First-principles data

Formula & Space group & Functional & Remark & Mean electron effective mass [m_e] \\
\hline
Ge3 N8 Si2 Sn1 & #6 & GGA-PBEsol & - & 0.31 \\
Br5 Cl1 I2 Pt2 & #8 & r2SCAN+D3(BJ) & - & 0.51 \\
Cd2 Mg1 S1 Te3 Zn1 & #38 & mTASK & - & 0.20 \\
I4 K2 Se1 & #139 & r²SCAN & - & 0.49 \\
Ba2 Cl2 F1 H1 & #115 & vdW-DF2 & - & 0.60 \\
magnesium beryllium phosphide (Mg2BeP2) & #156 & r²SCAN & - & 0.72 \\
Cd1 Li2 Si1 Te4 & #121 & LDA & doubtful & 0.21 \\
Sn3S3Se2Te & R3 & LDA & doubtful: the gap is so narrow that the bands may be inverted & 0.24 \\
V2MoWO10 & P-4 & BEEF-vdW & not the ground state; doubtful: it relaxed to a cell whose proportions differ from the given one's by over 8% & 1.24 \\
radium magnesium calcium selenide (Ra2MgCaSe4) & #10 & GGA-PBEsol & doubtful & 0.41 \\
BeCdSn2P4 & I-4 & PBEsol+D3 & doubtful & 0.10 \\
As1 I4 P3 Te4 & #156 & rVV10 & doubtful & 0.21 \\
francium copper oxide (FrCuO2) & #63 & PBEsol+U & doubtful & 1.52 \\
cesium potassium sodium antimonide (CsKNaSb) & #164 & LDA & - & 0.14 \\
B2 O4 S1 Sc2 Se1 & #8 & r2SCAN+D3(BJ) & - & 1.55 \\
Rb2KNaPt2C4 & Cm & GGA-PBEsol & - & 0.23 \\
scandium indium yttrium nitride (Sc3In3YN7) & #160 & r²SCAN & - & 0.73 \\
sodium magnesium cadmium arsenide (Na2MgCdAs2) & #115 & mBJ & - & 0.15 \\
Ca2 Ge1 O10 Pb1 Zr2 & #1 & LDA & - & 0.73 \\
NaSrP & R-3m & GGA-PBEsol & - & 0.19 \\
Sr6ZrO8 & Fm-3m & r²SCAN & - & 0.53 \\
Ba2 Cu1 F1 O2 & #166 & TASK & - & 1.12 \\
ordered PtSe0.25S0.75 & #121 & HSE06 & doubtful & 1.04 \\
ordered In0.4Al0.6P & #119 & EV93 & - & 0.39 \\